Formula; Space group; Case; Theory; Remark; Result
Ru(cymene)(tmm) adsorbed on Ru(0001) precovered with 1.9 tmm per nm²; -; 1.59 nm² cell, cymene: p-cymene, tmm: trimethylenemethane; rev-vdW-DF2; "this method missed its lab check on clean surfaces; it binds differently on the clean surface"; change in adsorbate binding energy from the clean surface (positive = weakened, negative = strengthened) 0.81 eV
monoclinic HfO2; P21/c; Sr on Hf's site next to a vacancy of O, on the O site with 3 Hf neighbours at a mean 2.08 Å, net spin 1 μB at charge -1 and 0 μB at charge -2; HISS; such values missed their lab check; "Franck–Condon shift dFC in charge state -1, from the geometry of charge state -2 1.08 eV; Huang–Rhys S of the final charge state -1 after a vertical transition at the geometry of charge state -2 32; effective phonon energy ħΩ in charge state -1, along the -1/-2 configuration coordinate 28 meV; Franck–Condon shift dFC in charge state -2, from the geometry of charge state -1 1.01 eV; Huang–Rhys S of the final charge state -2 after a vertical transition at the geometry of charge state -1 31; effective phonon energy ħΩ in charge state -2, along the -1/-2 configuration coordinate 26 meV"
Pd(111) (clean surface); -; "C atom (bonded to 3 H and N; one of 6 alike) of intact adsorbed HfCp(NMe2)3, adsorbed at a surface density of 0.95 × 10¹⁴ per cm²"; RPBE ΔSCF on r2SCAN+rVV10 geometries; its lab check passed, but had no case like this; C 1s BE (vs. EF, one-point calibration to experiment) 285.30 eV
excess oxygen atom in a-Ir45Ta55; -; mean across supercells, quantum tunneling not included; r2SCAN + harmonic transition-state theory; "not checked against measurements; the glass itself settled at a site, which makes this unsure; a most stable site has a host atom moved to another place, and a lower one may have been missed; a site's energy may be too low, if the glass itself settled; for H in metallic glasses such barriers are mostly above the measured ones; a learned potential made the glass; may be off by several orders of magnitude"; "log₁₀(D/m² s⁻¹) at 25 °C -45.2; log₁₀(D/m² s⁻¹) at 100 °C -37.5; log₁₀(D/m² s⁻¹) at 400 °C -23.7"
the reaction Al(CH3CH(CH2)CH3)2(Cp)* → Al(CH3CH(CH2)CH3)2* + (Cp)* on Al/Cu-terminated η2-CuAl(001) (axes b < c < a); -; -; r2SCAN+rVV10//rev-vdW-DF2; the same calculation in rev-vdW-DF2 missed its lab check; transition-state energy relative to the gas-phase reactant -1.51 eV
unsupported 6-cation-layer Hf0.5Zr0.5O2 (001) slab cleaved from the monoclinic P21/c phase; -; Hf and Zr in alternate planes, 2×1 cell, bare, doped with 1 Si for Hf per 53 Å² cell, dopants in the middle layers; one-shot HSE06 on r2SCAN+rVV10 orbitals and geometries; not checked against measurements; reaction energy for Si doping from alpha-cristobalite, expelling monoclinic-phase HfO2 1.514 eV per Si
diamond (C); -; Li_C center, spin magnetic moments of 1 and 0 μB in charge states -2 and -3, respectively; HISS; "an unsure charge correction; such barriers missed their lab check, and real ones can be far lower"; "classical electron-capture energy barrier from the crossing of the configuration-coordinate curves, initial charge -2 1.38 eV; electron capture barrier from Marcus theory (initial charge state -2) 1.68 eV"
Al(C2H5)2 surface species on a NiAl(100) slab with aluminum termination; -; -; RPBE//rev-vdW-DF2; the same calculation in rev-vdW-DF2 missed its lab check; formation energy referenced to solid Al and gas-phase CH4 and H2 2.52 eV
amorphous Ga-Zn oxide (Ga:Zn = 1:5); -; "Ga atom (bonded to 4 O; 3.97 Å from the defect) at interstitial H (charge -1; as H on metal; nearest metals Zn at 1.7 Å, Zn at 1.8 Å, Zn at 2.8 Å, Zn at 3.3 Å and Zn at 3.4 Å)"; r²SCAN; "not checked against measurements; a learned potential made the glass; usually not the lowest form at this charge; without the cell's charged background, about 0.2 eV higher per unit of positive charge; with the core hole its sign may differ"; "initial-state Ga 1s binding energy relative to the average for gallium in the defect-free film -0.42 eV; initial-state Ga 1s core-level binding energy shift relative to the same atom in the defect-free structure -0.32 eV"
β-Si3N4(0001) with 6.0 NH2 and 6.0 NH per nm²; -; etch step (*N)2(*NH)SiF + HF(g) + HF(g) → (*N)(*NH)SiF2 + *NH + HF(g) (HF breaking the Si-N back bond (to *N), with a second HF as the proton's relay), 1.50 nm² cell; RPBE//r2SCAN+rVV10; not checked against measurements; "energy change of reaction, separated reactants to products after desorption 0.89 eV; lowest reaction energy found among the sites, separated reactants to separated products 0.13 eV; reaction energy before product desorption, relative to the separated reactants 0.79 eV"
reaction chd* → cyclo[CH2CHCHCHCHCH]* + H* on Al/Ru-terminated RuAl(110); -; chd: 1,3-cyclohexadiene; r2SCAN+rVV10//rev-vdW-DF2; "the same calculation in rev-vdW-DF2 missed its lab check; the slab's lower magnetic state isn't used"; "transition-state energy relative to the adsorbed reactant 0.00 eV; transition-state energy relative to the gas-phase reactant -2.31 eV"
amorphous In-Ga-Zn oxide (In:Ga:Zn = 2:3:1); -; "Ga atom (neighbours O at 1.76, 1.76 and 1.79 Å; nearest metal Zn at 2.90 Å; 2.37 Å from the defect) at an O vacancy (charge +2; the missing O was bonded to 2 In and 2 Ga; nearest metals Ga at 2.4 Å, In at 2.5 Å, Ga at 2.6 Å, In at 2.9 Å and In at 3.6 Å)"; HSE06 on r2SCAN geometries; "such values missed their lab check; a learned potential made the glass"; "C_Q(⁷¹Ga) 67.4 MHz; ηQ 0.06"